vitreous Hf₂Si₂O₅N₂, reaction Hf-N + HF → Hf-F + H-N of one molecule with one Hf-N bond, in the reacted structure, from one site chosen for its low-lying saddle point, scissile bond 2.21 Å, target Hf with a first shell of 3 O and 4 N, leaving N with 2 Si and 2 Hf at 94°, 94° and 142° to the scissile bond by r²SCAN+rVV10 (remark: a learned potential made the glass; other bonds change too; the molecule splits at another bond first; the attacked bond doesn't fully break) → attacked-Hf Bader charge 2.55 e, Bader charge on the leaving N atom -1.96 e, net Bader charge on the reacting molecule's F -0.77 e, transferred-H Bader charge 0.47 e
vitreous HfO₂, reaction Hf-O + HF → Hf-F + H-O of one molecule with one Hf-O bond, at one 1.92 Å bond picked for a low transition state and for a low product, with the attacked Hf bonded to 7 O, and the leaving O to 2 Hf at an angle of 113° to the bond, before the molecule comes by r²SCAN+rVV10 (remark: a learned potential made the glass) → attacked-Hf Bader charge 2.59 e, Bader charge on the leaving O atom -1.23 e
vitreous HfSiO₄, reaction Hf-O + H2O → Hf-OH + H-O of one molecule with one Hf-O bond, at one 2.01 Å bond picked for a low transition state, with the attacked Hf bonded to 6 O, and the leaving O to 1 Si and 1 Hf at an angle of 103° to the bond, with the molecule beside it, before it reacts by r²SCAN+rVV10 (remark: a learned potential made the glass; other bonds change too) → attacked-Hf Bader charge 2.58 e, Bader charge on the leaving O atom -1.48 e, net Bader charge on the reacting molecule's O -1.33 e, transferred-H Bader charge 0.68 e